Simulation summary

r2SCAN run on CaMg2O8P2 in P-3 finished: m_e* = 0.52 m₀
r2SCAN+rVV10 run on TlSrAsS4 in P21/m finished: m_e* = 0.71 m₀